1. FeSi (space group P6_3/mmc, hexagonal), started as NiAs type: PBE (remark: doubtful: it includes the strain energy of another functional's geometry) energy per atom referenced to the P213 structure 175.4 meV atom⁻¹
2. B2 NiSi: PBEsol (remark: doubtful: it includes the strain energy of another functional's geometry) energy per atom referenced to the P213 structure 122.2 meV atom⁻¹
3. α-cristobalite SiO2 (space group P4_12_12, tetragonal): PBEsol energy per atom referenced to the P213 structure -2.50 meV atom⁻¹
4. CoGe (space group Pm-3m, cubic): r2SCAN+rVV10 (remark: doubtful: it includes the strain energy of another functional's geometry) energy per atom referenced to the P213 structure 134.1 meV atom⁻¹
5. CoSi (space group Fm-3m, cubic): r²SCAN (remark: doubtful: it includes the strain energy of another functional's geometry) energy per atom referenced to the P213 structure 771.2 meV atom⁻¹
6. B2 AlNi: PET-OMat-S (machine-learned potential) energy per atom referenced to the P213 structure -16.90 meV atom⁻¹
7. RuSi (space group F-43m): PBE energy per atom referenced to the P213 structure 922.3 meV atom⁻¹
8. OsSi (space group P6_3/mmc, hexagonal), started as wurtzite: PET-OMAD-S (machine-learned potential) energy per atom referenced to the P213 structure 869.8 meV atom⁻¹